Crystal, Symmetry, Theory, Remark, Mixing energy relative to MgCdGe₂As₄ and MgCdGe₂Bi₄ in the I4̄ structure [meV atom⁻¹]
MgCdGe₂Bi₃As, "P1, #1", r2SCAN meta-GGA, doubtful: it includes the strain energy of another functional's geometry, 13.88